Crystal & Symmetry & Case & Functional & Remark & Result \\
\hline
Fe4CdB4Pb & #65 & 4 GPa & PET-OMat-S (machine-learned potential) & - & average volume per atom 10.9 Å^3/atom \\
Sn5Ge4C & #160 & - & SevenNet-l3i5 (machine-learned potential) & - & average volume per atom 26.7 Å^3/atom \\
CaMgGe & #216 & - & GW (G0W0 from PBE) & - & computed bandgap 1.05 eV \\
B3Al3PSb5 & #156 & - & PBE & doubtful: it includes the strain energy of another functional's geometry & formation energy 0.19 eV/atom \\